First-principles data

Crystal & Symmetry & Functional & Result \\
\hline
hexagonal Cr$_2$BeB$_3$ & P6$_3$/mmc & r2SCAN & maximum atomic magnetic moment μ$_{max}$ 0.39 Bohr magnetons; spontaneous magnetization 0.00 T; Fermi-level spin polarization magnitude 0.0 %; E(lowest non-FM order) − E(FM) -2 meV per magnetic atom \\
ZrMnSi & Pnma & r2SCAN & maximum atomic magnetic moment μ$_{max}$ 3.23 Bohr magnetons; spontaneous magnetization 0.00 T; Fermi-level spin polarization magnitude 0.0 %; E(lowest non-FM order) − E(FM) -71 meV per magnetic atom \\
tetragonal Mn$_7$SiO$_{12}$ & P4$_2$/nmc & HSE06 & maximum atomic magnetic moment μ$_{max}$ 4.39 Bohr magnetons; spontaneous magnetization 1.63 T; E(lowest non-FM order) − E(FM) 5 meV per magnetic atom \\
CuTe2Br & P21/c & r2SCAN+rVV10 & formation energy ΔE$_{cp}$ relative to the most competing phases -40 meV/atom \\